Calculated properties

Cd5Se2Te3 (Cm) / DFT-PBE / formation energy: -0.5 eV per atom
orthorhombic Ti2N2O (Cmc2_1) / DFT (LDA) (remark: doubtful: it includes the strain energy of another functional's geometry) / formation energy: -2.1 eV per atom
monoclinic Ba2BiPbO6 (C2/m) / DFT-PBE / formation energy: -1.8 eV per atom
tetragonal silica (I4_1/amd) / DFT-PBE / formation energy: -2.6 eV per atom [experiment: SiO2 (low-quartz, P3121): formation enthalpy = -910.6 kJ/mol (298 K)]
HfNbCN (P3m1) / DFT-PBEsol / formation energy: -1.2 eV per atom
tetragonal Cs2SnICl5 (I4mm) / PET-OMat-S (machine-learned potential) / formation energy: -1.6 eV per atom
cubic Mg3As2P4 (P-43m) / DFT-PBE / formation energy: -0.1 eV per atom
rhombohedral Ga3P3H2 (R3m), 2D sheet, 1 ML / PET-OMat-S+D3(BJ) (machine-learned potential) / formation energy: -0.2 eV per atom
orthorhombic BaCl2 (Pnma) / SevenNet-0 (machine-learned potential) / formation energy: -2.7 eV per atom [experiment: formation enthalpy = -858.6 kJ/mol]
monoclinic Sc2InN3 (C2/m) / PET-MAD-S 1.6 (machine-learned potential) / formation energy: -1.4 eV per atom
trigonal PdCo2 (P-3m1) / DFT-PBE / formation energy: 0.1 eV per atom
monoclinic Mg5HgSTe2Se3 (Cm) / DFT-PBE (remark: doubtful: it includes the strain energy of another functional's geometry) / formation energy: -1.0 eV per atom